First-principles data

According to mBJ, a Si_Al center in CuPt-ordered In0.5Al0.5P (1/7 substitution) (remark: doubtful) has a net spin moment of the cell of 0.480 μB and a largest spin moment on one atom of 0.038 μB.
According to DFT-PBE, a Bi_Mn center in MnO4Pb (Cmmm) (doped at 1 in 4, biaxially strained by -1.2% in the (001) plane (tetragonal {001})) (remark: doubtful: the moment doesn't fit the electron count, so bands are partly filled on this k-mesh) has a net spin moment of the cell of 8.476 μB and a largest spin moment on one atom of 2.526 μB.
According to DFT-PBE, Li substituting for Mg in KMgAs (Pmmn) (under -3% of biaxial strain in the (100) plane (on the ordered crystal's own axes), 1 in 8) (remark: doubtful: the moment doesn't fit the electron count, so bands are partly filled on this k-mesh) has a net spin moment of the cell of 0.699 μB and a largest spin moment on one atom of 0.044 μB.
At the DFT-r2SCAN level, a N_O center (site 1 of 2) in NbO8Rb3 (I-42m) (1/16 substitution) shows a net spin moment of the cell of 1 μB and a largest spin moment on one atom of 0.503 μB.